| compound | space group | case | theory | remark | surface energy [J/m2] |
|---|---|---|---|---|---|
| AlIrHfMg (110) surface | F-43m | - | r²SCAN | - | 1.75 |
| Nb5TiC4 (11-2) surface | C2/m | - | r²SCAN | - | 2.17 |
| Al3Rh4Ti (112) surface | P4/mmm | - | r²SCAN | - | 1.91 |
| Sc6CoSb2 | P-62m | (11-21) surface, no spin | PBEsol | - | 1.26 |
| MoGaZn2N4 (110) surface | Pmn21 | - | r²SCAN | - | 0.93 |
| Ti2InSe4 (111) surface | Fd-3m | - | r²SCAN | - | 0.44 |
| SnZn2GeP4 (101) surface | I-4 | - | r²SCAN | - | 0.85 |
| Fe5Sc4Gd (211) surface | P4/m | - | r²SCAN | - | 1.20 |
| BaSeS2 (102) surface | P-421m | - | r2SCAN+rVV10 | - | 0.57 |
| AlCaSrAsO6 (021) surface | Cm | - | r²SCAN | may be polar | 1.26 |
| CuIrHf2 (111) surface | Fm-3m | - | r²SCAN | - | 1.87 |
| InGaS3 | Cc | (010) surface | r2SCAN+rVV10 | - | 0.63 |
| ScRbCs2F6 (110) surface | Fm-3m | - | r²SCAN | - | 0.32 |
| OsSb2O6 (001) surface | P-1 | - | r²SCAN | - | 0.61 |
| Co6TaTi (100) surface | Fm-3m | spin polarisation off | PBEsol | - | 3.32 |
| V2NbC (021) surface | Cmcm | - | r²SCAN | - | 2.81 |
| LiCdBi | F-43m | (111) surface | r2SCAN+D4 | - | 0.44 |
| Zn2La (121) surface | Imma | - | r²SCAN | - | 0.95 |
| W2AlCuN4 (110) surface | Pnnm | - | r²SCAN | may be polar | 2.12 |
| AgAs3 (001) surface | I-42d | - | r2SCAN+rVV10 | - | 0.51 |
| KTcO5As (100) surface | Pna21 | - | r²SCAN | - | 0.65 |
| W4Al | I4/m | (310) surface | r²SCAN | - | 3.10 |
| rhombohedral B4C | R-3m | (01-12) surface | r²SCAN | - | 2.51 |
| InGe2As (111) surface | I-42d | - | r²SCAN | - | 0.64 |
| Fe6Si2B (11-21) surface | P-62m | - | r²SCAN | - | 2.21 |
| ZnMn2Sr2As2O2 (107) surface | I4/mmm | - | r²SCAN | perhaps lowered by a distortion | 1.13 |
| Mo2TiSi (201) surface | P42/mmc | - | r²SCAN | - | 2.66 |
| MoFeCsO5 (001) surface | P21 | - | r²SCAN | - | 0.12 |
| C5H4 (110) surface | I-42m | - | r2SCAN+rVV10 | - | 0.15 |
| PdMn3F8 (0001) surface | R-3 | - | r²SCAN | - | 0.55 |
| In2AgAsS2 (001) surface | I-4m2 | - | r2SCAN+rVV10 | - | 0.38 |
| LiGe2P3 (001) surface | Cmc21 | - | r²SCAN | may be polar | 0.71 |